With GGA-PBEsol, we obtain for MgSnSi2O7 [C2] (+2.25% shear, axes [001] and [010]) a theoretical band gap of 3.23 eV. Calculations on the zirconium tin oxide ZrSnO4 [Cmmm] with GGA-PBE yield a volume of 12.9 Å³/atom.